compound & space group & case & measured & theory & remark & result \\
\hline
KLaRu2O6 & P4/mmm & - & - & vdW-DF-cx & doubtful & near-E$_{F}$ spin polarization 11.16 %; maximum site-projected spin moment 0.248 μ_B \\
MnFePdNi & Cmmm, no. 65 & pressurized to 1.5 GPa & - & DFT (LDA) & - & near-E$_{F}$ spin polarization -13.05 %; maximum site-projected spin moment 2.460 μ_B \\
L12 Ni3Fe & Pm-3m & +1% uniaxial strain along [001] & unstrained Ni3Fe (Cu3Au type, Pm-3m): ordered moment = 2.97 μB (for Fe, ordered, neutron diffraction) & DFT (LDA) & - & near-E$_{F}$ spin polarization -61.99 %; maximum site-projected spin moment 2.709 μ_B; strain energy 0.647 meV/atom; applied uniaxial stress (σ > 0 for tension) 2.086 GPa \\
MgGdCo4 & F-43m & - & - & WC & not the ground state & near-E$_{F}$ spin polarization -62.84 %; maximum site-projected spin moment 6.812 μ_B \\
SrBaRu$_{2}$O$_{6}$ & Fm$\bar{3}$m, no. 225 & pressurized to 8 GPa & - & DFT (r2SCAN) & - & near-E$_{F}$ spin polarization -57.24 %; maximum site-projected spin moment 1.418 μ_B \\
Ta2Cr3NbC6 & Pmmm & -0.75% uniaxial strain along [010] & - & DFT (PBEsol) & - & near-E$_{F}$ spin polarization 39.51 %; maximum site-projected spin moment 1.860 μ_B; strain energy 1.183 meV/atom; applied uniaxial stress (σ > 0 for tension) -4.699 GPa \\
Sr$_{2}$WMoO$_{6}$ & Fm$\bar{3}$m, no. 225 & - & - & DFT (PBEsol) & doubtful & near-E$_{F}$ spin polarization 7.72 %; polycrystalline shear modulus in the Voigt-Reuss-Hill approximation 81.20 GPa; Hill-averaged Young's modulus 214.6 GPa; C11 383.1 GPa; C12 109.2 GPa; C44 56.42 GPa \\
Pt$_{4}$GeV & P$\bar{6}$m2, no. 187 & (0001)-plane biaxial strain: +2.4%, cell clamped out of plane & - & DFT (r2SCAN) & - & near-E$_{F}$ spin polarization 47.30 %; maximum site-projected spin moment 1.762 μ_B; strain energy 26.46 meV/atom; average in-plane stress (tensile positive) 11.01 GPa \\
Fe9Pt2Ni & P4/mmm & - & - & DFT (PBE) & - & near-E$_{F}$ spin polarization -56.72 %; maximum site-projected spin moment 2.840 μ_B \\
HfTi2VSe8 & P2/m & - & - & DFT (PBEsol) & - & near-E$_{F}$ spin polarization 38.45 %; maximum site-projected spin moment 1.124 μ_B \\
Ba2CeMoS6 & P4/mmm & - & - & DFT (PBEsol) & doubtful & near-E$_{F}$ spin polarization 32.05 %; maximum site-projected spin moment 0.941 μ_B \\
MoReTe$_{4}$ & P$\bar{6}$m2, no. 187 & pressurized to 3 GPa & - & DFT (r2SCAN) & - & near-E$_{F}$ spin polarization 94.94 %; maximum site-projected spin moment 1.031 μ_B \\
TiVO$_{4}$ & Imm2, no. 44 & - & - & DFT (PBE) & doubtful: differences from other cells or methods may come from unequal k-meshes, smearings or other settings & near-E$_{F}$ spin polarization 94.17 % \\
CrTaNb$_{2}$N$_{4}$ & R$\bar{3}$m, no. 166 & constrained to the TiTaNb$_{2}$N$_{4}$ lattice & - & DFT (PBEsol) & - & near-E$_{F}$ spin polarization 7.54 % \\
γ-cobalt(II) orthosilicate & - & -1.5% biaxial strain parallel to (001) & unstrained Co2SiO4 (olivine, Pnma): ordered moment = 3.86 μB (single crystal, for Co, 2.5 K, Co1 site (0,0,0), total moment, single-crystal neutron diffraction) & DFT (PBE) & - & near-E$_{F}$ spin polarization -99.20 %; maximum site-projected spin moment 2.540 μ_B; strain energy 4.531 meV/atom \\
MnPtNi$_{6}$ & Fm$\bar{3}$m, no. 225 & +2.25% [001] uniaxial strain & - & WC & doubtful & near-E$_{F}$ spin polarization -45.67 % \\
VSn$_{2}$S$_{6}$ & P$\bar{3}$m1, no. 164 & pressurized to 3 GPa & - & DFT (LDA) & - & near-E$_{F}$ spin polarization 74.07 %; maximum site-projected spin moment 1.013 μ_B \\
Ba$_{2}$SiVS$_{6}$ & P$\bar{3}$m1, no. 164 & - & - & DFT (PBEsol) & doubtful & near-E$_{F}$ spin polarization 97.28 %; maximum site-projected spin moment 0.978 μ_B \\
CrMoS6 & P4/mmm & at 4 GPa & - & DFT (PBEsol) & - & near-E$_{F}$ spin polarization 21.81 %; maximum site-projected spin moment 0.669 μ_B \\
VW3S7Se & P3m1 & on the lattice of NbW3S7Se & - & DFT (LDA) & doubtful: the smearing may have much effect on the result & near-E$_{F}$ spin polarization -1.69 %; maximum site-projected spin moment 0.225 μ_B \\
CoNi3B2 & C2 & -3.6% biaxial strain in the (100) plane & - & DFT (PBE) & doubtful & near-E$_{F}$ spin polarization -9.04 % \\
AlB2-type erbium disilicide & - & - & - & DFT (PBEsol) & - & near-E$_{F}$ spin polarization -84.33 %; maximum site-projected spin moment 2.405 μ_B \\
Ba$_{2}$Mn$_{3}$As$_{2}$O$_{2}$ & I$\bar{4}$m2, no. 119 & -1% [110] uniaxial strain & - & revPBE & doubtful & near-E$_{F}$ spin polarization -49.98 % \\
cobalt disilicide & P4/mmm, no. 123 & - & - & DFT (PBEsol) & doubtful & near-E$_{F}$ spin polarization -19.03 % \\
CsGaRe$_{2}$O$_{6}$ & P4/mmm, no. 123 & +2.25% shear deformation between [100] and [001] & - & DFT (PBEsol) & doubtful: the run may have ended in a false, metastable or unconverged electronic or spin state & near-E$_{F}$ spin polarization -8.37 %; maximum site-projected spin moment 0.030 μ_B \\
MoCo2 & P63/mmc & on the lattice of TaCo2 & - & DFT (PBEsol) & - & near-E$_{F}$ spin polarization -10.80 %; maximum site-projected spin moment 1.283 μ_B \\
Ce$_{2}$BiAlO$_{6}$ & P4/mmm, no. 123 & - & - & DFT (PBEsol) & - & near-E$_{F}$ spin polarization 97.06 %; maximum site-projected spin moment 1.092 μ_B \\
VMn$_{2}$Al & Pm$\bar{3}$m, no. 221 & - & - & DFT (PBE) & doubtful: the average over energy may be far from the value at the Fermi level itself, and can even change the other way & near-E$_{F}$ spin polarization -71.05 % \\
Cu$_{2}$CdSnO$_{4}$ & P$\bar{3}$m1, no. 164 & pressurized to 8 GPa & - & DFT (PBEsol) & - & near-E$_{F}$ spin polarization -29.90 %; maximum site-projected spin moment 0.163 μ_B \\
Fe$_{2}$CoNi & R$\bar{3}$m, no. 166 & - & - & DFT (PBEsol) & doubtful & near-E$_{F}$ spin polarization -39.78 % \\
WTiS2Te2 & P-6m2 & - & - & PBE+D3(BJ) & doubtful & near-E$_{F}$ spin polarization 26.39 % \\
Ca$_{2}$CeWS$_{6}$ & P4/mmm, no. 123 & - & - & DFT (r2SCAN) & - & near-E$_{F}$ spin polarization 83.14 % \\